Simulation summary

When the (010) surface plane of VMg5O6 in C2/m (d_slab = 13.4 Å) is calculated with r²SCAN+D3(BJ)-ATM (remark: doubtful: it includes the strain energy of another functional's geometry), the γ_surf is 2.56 J m-2.
When the (100) surface plane of NiCaPN in P4/nmm (d_slab = 10.9 Å) is calculated with LDA (remark: doubtful: it includes the strain energy of another functional's geometry), the γ_surf is 1.54 J m-2.
We ran MACE-MPA-0 (machine-learned potential) on the (001) surface of ZnMoO4 in P2/c (9.7 Å film) and found that its γ_surf is 0.54 J m-2.
When the (100) surface plane of Ca2GeP2 in Cmc21 (d_slab = 7.6 Å) is calculated with HSE06 (remark: doubtful: it includes the strain energy of another functional's geometry), the γ_surf is 0.74 J m-2.
We ran r²SCAN+SOC on the (010) surface plane of In2Pt5 in Cccm (d_slab = 12.2 Å) (remark: doubtful: it includes the strain energy of another functional's geometry) and found that its γ_surf is 1.77 J m-2.
We ran HSE06 on the (11-20) surface of CoCu3In6 in P3m1 (4.5 Å film) (remark: doubtful: it includes the strain energy of another functional's geometry) and found that its γ_surf is 0.78 J m-2.
When the (100) surface plane of Pt2RhB in Pmmn (d_slab = 4.2 Å) is calculated with HSE06 (remark: doubtful: it includes the strain energy of another functional's geometry), the γ_surf is 2.27 J m-2.
We ran r2SCAN on the (100) surface plane of SnNi2Y2 in P4/mbm (d_slab = 3.6 Å) and found that its γ_surf is 1.40 J m-2.
We ran PBEsol on the (001) surface plane of WTa2O6 in P42/mnm (d_slab = 16.9 Å) and found that its γ_surf is 2.06 J m-2.
We ran r2SCAN on the (110) surface of BaSr4Ca8 in C2/m (5.2 Å film) and found that its γ_surf is 0.46 J m-2.
We ran optPBE-vdW on the (110) surface plane of Ir5Ti4Sc in P4/mmm (d_slab = 8.3 Å) (remark: doubtful: it includes the strain energy of another functional's geometry) and found that its γ_surf is 2.11 J m-2.
We ran r2SCAN on the (100) surface plane of ZnCd4SeTe4 in I-4m2 (d_slab = 6.7 Å) and found that its γ_surf is 0.31 J m-2.